Simulation summary

According to r2SCAN+U, MnSi₂O₅ (C2/c) has a density ρ of 4.08 g/cm³ and a signed distance to the hull of all other phases (positive above) of 73 meV/atom.

At the DFT-r2SCAN level, manganese cobaltite (Fd3̄m) shows a volume per atom of 9.7 Å³/atom.